With BEEF-vdW, we obtain for Zn3GaAlSe6 (zinc gallium aluminum selenide) (space group R3m, rhombohedral) a heat of formation of -0.64 eV/atom.
With PBEsol+D3(BJ), we obtain for intermetallic AgIn5 (space group P-62m, hexagonal) a heat of formation of 0.06 eV/atom.
Calculations on CuAuIn4 (space group P4/mmm) with GGA-PBEsol yield a heat of formation of -0.14 eV/atom.
With DFT-LDA, we obtain for Ta2WPtSe8 (tantalum tungsten platinum selenide) (space group P3m1, trigonal) (remark: doubtful: it includes the strain energy of another functional's geometry) a heat of formation of -0.52 eV/atom.